DFT results

At the DFT-PBEsol level, F diffusion along the Σ3 (111)[1-10] symmetric tilt grain boundary in fcc Rh (remark: the same calculation in r2SCAN missed its lab check) shows a relative stability of substitutional F (energy above the lowest-energy F state there) of 0.00 eV, an energy of substitutional F paired with an Rh-site vacancy, relative to the lowest-energy F state there of 0.78 eV and an energy of the F interstitial relative to the lowest-energy F configuration there of 1.68 eV.